Calculated properties

Calculations on free-standing α-Al2O3 in the corundum structure (R-3c, (0001) slab, thickness = 8 cation layers) (indices defined for lattice constants 4.8, 4.8, 13.0 Å, nothing adsorbed) with r2SCAN+rVV10 (remark: the same calculation in HSE06 missed its lab check; the k-mesh can miss a band edge) yield a mean bulk-based ionization potential (IP) of the top and bottom surfaces of 6.78 eV.
Calculations on interstitial molecular O2 in amorphous In-Ga-Zn-O with In:Ga:Zn of 1:3:6 (adjacent to a void, where the 0 charge state is a spin-triplet O2 molecule with one O coordinated to Zn at 2.32 Å and the other to no cation) with HSE06 (relaxed in HSE06) (remark: a learned potential made the glass; not checked against measurements, and a related check on crystals missed; one site in one model) yield a (0/-) CTL below the CBM of 1.19 eV.
Calculations on a nickel-on-zinc substitution (Ni_Zn) in wurtzite zinc oxide (most favourable atomic arrangement for each defect charge) with HSE (remark: not checked against measurements) yield an Ω_rel at q = 0 of -0.2 Å³, a biaxial strain coefficient of the formation energy, (001) plane, tensile strain positive, charge state q = 0 of -14 meV/%, a strain sensitivity of the defect formation energy under [100] uniaxial tensile stress, signed minimum over orientations (q = 0) of -9 meV/% and a highest slope of formation energy vs. tensile strain among defect orientations, uniaxial stress along [100], charge 0 of 7 meV/%.
Calculations on an O atom (bonded to 1 In and 3 Zn; 3.96 Å from the defect) at an O vacancy holding two H (charge +2; as one H on metal and a hydroxyl; the missing O was bonded to 3 In and 1 Zn; nearest metals Zn at 1.7 Å, In at 2.2 Å, In at 2.3 Å, In at 2.5 Å and Zn at 3.0 Å) in amorphous-phase InGaZnO4 with LAK on r2SCAN geometries (remark: such values missed their lab check; a learned potential made the glass; the sign means little, as η is near 1) yield a ¹⁷O QCC (C_Q) of 1.28 MHz.
Calculations on a periodically ordered alloy containing 1 Sc_Ga per 2 Ga lattice sites in GaN (gallium nitride) (#186) (wurtzite phase, neutral GaScN2 cell with P3m1 symmetry, Sc ordered in complete (0001) layers, under uniaxial tensile stress along [0001]) with r²SCAN yield a [2-1-10] lateral strain at a longitudinal tensile strain of 15% of -3.1 %, a [2-1-10] lateral strain at a longitudinal tensile strain of 17.5% of -3.2 %, a [2-1-10] lateral strain at a longitudinal tensile strain of 18.9% of -3.2 %, a [2-1-10] lateral strain at a longitudinal tensile strain of 20% of -3.2 %, a [2-1-10] lateral strain at a longitudinal tensile strain of 21.2% of -3.2 % and a [2-1-10] lateral strain at a longitudinal tensile strain of 22.5% of -3.1 %.
Calculations on bis(ethylcyclopentadienyl)ruthenium adsorbed on a full inhibitor layer of pyrrole (bound by pyrrole → C4H4N* + ½ H2; 4.0 per nm²) on Cu (111), bare (surface cell area 1.48 nm²) with transition-state theory on optB88-vdW//r2SCAN+rVV10 (remark: not checked against measurements; with estimated vibrations) yield a k_B T² d ln k_des/dT for molecular desorption at 250 °C of 1.13 eV, a log10 k_des (k_des in s⁻¹) for desorption of the intact molecule at 150 °C of 4.7, a log10 k_des (k_des in s⁻¹) for desorption of the intact molecule at 250 °C of 7.3 and a log10 k_des (k_des in s⁻¹) for desorption of the intact molecule at 350 °C of 9.1.
With transition-state theory on ωB97M-V//r2SCAN+rVV10, we obtain for H2O adsorbed on a full inhibitor layer of aniline (bound by aniline + OH* → C6H6N* + H2O; 3.9 per nm²) on a-Ta2O5 (4.7 OH/nm²) (surface cell area 1.27 nm²) (remark: r2SCAN+rVV10 missed its lab check on layers' densities and losses; one patch of a glass that a learned potential made; the slab has a lower form) a k_B T² d ln k_des/dT for molecular desorption at 250 °C of 0.75 eV, a log10 k_des (k_des in s⁻¹) for desorption of the intact molecule at 150 °C of 7.1, a log10 k_des (k_des in s⁻¹) for desorption of the intact molecule at 250 °C of 8.8, a log10 k_des (k_des in s⁻¹) for desorption of the intact molecule at 350 °C of 10.0 and a log10 k_des (k_des in s⁻¹) for desorption of the intact molecule at 450 °C of 10.8.
Calculations on Si-terminated tetragonal WSi2(112) with one W atom 1.2 Å below the surface replaced by B (B displaced from the lattice site after relaxation) with BEEF-vdW on rescaled rev-vdW-DF2 geometries (remark: the same calculation in rev-vdW-DF2 missed its lab check on pure metals; metastable, as a structure with a displaced host atom lies lower) yield a formation energy of substitutional B at the W site relative to BH3(g) − 3/2 H2(g) and W(s) of 2.71 eV and a solute segregation energy (zero at the corresponding site 5.1 Å deep, negative where this site is more stable) of -1.00 eV.
With r²SCAN, we obtain for an added hydrogen atom in amorphous Ru50Ta50 (single cell, highest saddle point on the lowest-barrier percolation path, Ta neighbors at 1.79, 1.81 and 1.82 Å) (remark: a learned potential made the glass) a H net atomic charge (Bader partitioning) of -0.63 e, a H partial volume (approx.) of 3.4 Å³ and a largest displacement of any host atom (here Ta) of 0.11 Å.
Calculations on Ia-3 In2O3 containing 1.9×10²¹ Tl atoms/cm³ in place of 6.25% of the In atoms (neutral dopant in a periodic supercell, site coordinated by 6 O, undoped r2SCAN lattice parameters, site symmetry 2, without SOC) with r²SCAN (remark: not checked against measurements; another form is close in energy, and other methods may prefer it) yield a zone-folding-corrected conduction-band group velocity relative to the undoped band's, at the Fermi level that one electron per dopant would give of 0.96, a spectral weight of the unfolded conduction band at the hypothetical E_F for n = N_dopant of 87 %, a Tl character of the CB (at E_F for 1 e⁻ per dopant) of 14 % and a projected weight of the undoped conduction band on the atom to be replaced, at the level one electron per dopant would reach of 3.4 %.
Calculations on a freestanding nanowire (growth direction [2-1-10], diameter 0.58 nm) of MoP (molybdenum phosphide) (#187) (6 atoms per unit cell, composition Mo3P3, T = 300 K, transport along the wire axis) with PBEsol on rescaled r2SCAN geometries (remark: not checked against measurements; functionals differ widely on its moments; its moments gain little, and may vanish with more k-points) yield a ballistic conductance G_b of 3.93 G₀, a ballistic conductance per unit cross-sectional area of 1.15 ×10¹⁵ S/m², a specific ballistic conductance (G/A) divided by its bulk value of 1.84 and a fraction of bulk conductivity at the same constant scattering time of 1.43.
With ωB97X-D3(BJ), we obtain for gaseous WO3 (name: tungsten trioxide) a center-to-ligand W-O separation of 1.714 Å and an O–W–O valence angle of 109 degrees.